Compound & Theory & Remark & Relative stability of substitutional Ca (energy above the lowest-energy Ca state there) [eV] & E(Ca_Rh + V_Rh pair) − E(most stable Ca state there) [eV] \\
\hline
grain-boundary diffusion of Ca along the Σ11 (113)[1-10] symmetric tilt boundary of fcc Rh & DFT (r2SCAN) & this method missed its lab check & 0.06 & 0.00 \\